DFT results

Compound & Symmetry & Case & Functional & Remark & Result \\
\hline
rhombohedral Zr$_{2}$BiSb & R3m, No. 160 & -1.5% strain applied along the [0001] axis & HISS & - & volume 25.2 Å³ per atom \\
Rb5LiSOTe & P4mm & - & r2SCAN+D3(BJ)-ATM & doubtful: it includes the strain energy of another functional's geometry & energy of formation -1.25 eV per atom \\
tetragonal MgMnO$_{2}$ & P4/mmm, No. 123 & - & PET-OMat-S (machine-learned potential) & not the ground state & shear modulus (Hill average) 77.03 GPa; Young's modulus (Hill average) 195.8 GPa; highest zone-centre vibration of the computed cell 539.6 cm⁻¹; Poisson's ratio (Hill average) 0.271; longitudinal speed of sound in a polycrystal 7.539 km/s; transverse speed of sound in a polycrystal 4.224 km/s \\
trigonal GaBP$_{2}$ & P3m1, No. 156 & (0001) in-plane biaxial strain of +1.5% & PET-OMAD-S+D3(BJ) (machine-learned potential) & - & energy relative to the unstrained cell 4.993 meV/atom; mean in-plane stress, positive in tension 3.452 GPa \\